GaBiSrO4 (Cmcm, No. 63)
functional: r²SCAN
distance to the next valence band: 0.00 eV

K2SiAs2 (Ibam, No. 72)
functional: r2SCAN+rVV10
distance to the next valence band: 0.74 eV